Calculated properties

## PbGe3S2Te2 (R-3m)
r2SCAN results
density: 6.235 g/cm³
mean distance to the nearest neighbour: 2.870 Å
lattice constant a: 4.126 Å
lattice constant c: 40.34 Å
mean distance from the Pb site to its 6 nearest neighbours: 2.968 Å

## La2S2HF (Ama2)
HSE06 results
density: 5.336 g/cm³
mean distance to the nearest neighbour: 2.566 Å
lattice constant a: 7.692 Å
lattice constant b: 14.22 Å
lattice constant c: 8.237 Å

## La2PdCuGe2 (P-6m2)
PBEsol results
density: 7.506 g/cm³
mean distance to the nearest neighbour: 2.722 Å
lattice constant a: 4.284 Å
lattice constant c: 8.255 Å
mean distance from the Pd site to its 3 nearest neighbours: 2.473 Å

## Zr3Hf2TiGe2P (Ama2)
r2SCAN results
density: 8.470 g/cm³
mean distance to the nearest neighbour: 2.701 Å
lattice constant a: 7.507 Å
lattice constant b: 12.42 Å
lattice constant c: 7.190 Å

## RuS2 (P42/mnm)
r2SCAN results
density: 5.277 g/cm³
mean distance to the nearest neighbour: 2.320 Å
lattice constant a: 5.339 Å
lattice constant c: 3.646 Å
mean distance from the S site to its 3 nearest neighbours: 2.329 Å
observed: RuS2 (laurite, Pa-3): density = 6.211 g/cm³ (calculated from X-ray cell)

## ZrNb3CrN5 (Imm2)
r2SCAN results
density: 7.634 g/cm³
mean distance to the nearest neighbour: 2.168 Å
lattice constant a: 3.107 Å
lattice constant b: 4.411 Å
lattice constant c: 15.62 Å
mean distance from the Zr site to its 6 nearest neighbours: 2.230 Å

## TaMo2Si2C5 (P3m1)
r2SCAN results
density: 6.716 g/cm³
mean distance to the nearest neighbour: 1.951 Å
lattice constant a: 3.160 Å
lattice constant c: 13.98 Å
mean distance from the Ta site to its 4 nearest neighbours: 2.062 Å

## Co2Cu2In2BiSb (P1), P1 order with 50% unlike pairs
r2SCAN results
density: 9.736 g/cm³
mean distance to the nearest neighbour: 2.578 Å
lattice constant a: 6.571 Å
lattice constant b: 6.611 Å
lattice constant c: 9.505 Å

## Nb3MoCo2Cu2 (P4mm)
r2SCAN results
density: 9.017 g/cm³
mean distance to the nearest neighbour: 2.560 Å
lattice constant a: 4.405 Å
lattice constant c: 5.880 Å
mean distance from the Nb site to its 14 nearest neighbours: 2.874 Å

## NaCrS2 (sodium chromium disulfide) (P-3m1)
PBEsol results
density: 3.302 g/cm³
mean distance to the nearest neighbour: 2.509 Å
lattice constant a: 3.520 Å
lattice constant c: 6.520 Å
mean distance from the S site to its 3 nearest neighbours: 2.399 Å
observed: NaCrS2 (caswellsilverite, R-3m): density = 3.3 g/cm³ (calculated from cell, X-ray)

## Pd2NiGa (P4/mmm)
r2SCAN results
density: 10.44 g/cm³
mean distance to the nearest neighbour: 2.640 Å
lattice constant a: 3.913 Å
lattice constant c: 3.545 Å
mean distance from the Pd site to its 12 nearest neighbours: 2.682 Å

## WZrTe4 (Cmm2)
r2SCAN+rVV10 results
density: 7.625 g/cm³
mean distance to the nearest neighbour: 2.780 Å
lattice constant a: 3.715 Å
lattice constant b: 14.28 Å
lattice constant c: 6.451 Å
mean distance from the Zr site to its 6 nearest neighbours: 2.883 Å

## MnCo2In (Fm-3m)
r2SCAN results
density: 8.825 g/cm³
mean distance to the nearest neighbour: 2.600 Å
lattice constant a: 6.004 Å
mean distance from the In site to its 8 nearest neighbours: 2.600 Å

## UNi2Si2 (I4/mmm)
PBEsol results
density: 9.550 g/cm³
mean distance to the nearest neighbour: 2.425 Å
lattice constant a: 3.898 Å
lattice constant c: 9.422 Å
mean distance from the Ni site to its 4 nearest neighbours: 2.283 Å
observed: a = 3.958, c = 9.514 Å (ThCr2Si2 type)

## MgZrCuRh (P-42m)
r2SCAN results
density: 7.149 g/cm³
mean distance to the nearest neighbour: 2.715 Å
lattice constant a: 6.396 Å
lattice constant c: 6.404 Å
mean distance from the Cu site to its 8 nearest neighbours: 2.772 Å

## MoCoGaC (P-3m1)
r2SCAN results
density: 8.385 g/cm³
mean distance to the nearest neighbour: 2.156 Å
lattice constant a: 2.940 Å
lattice constant c: 12.52 Å
mean distance from the Co site to its 3 nearest neighbours: 1.925 Å